DFT results

SrIr2P2 in P3221; DFT-HSE06; calculated band-gap energy: 0.6 eV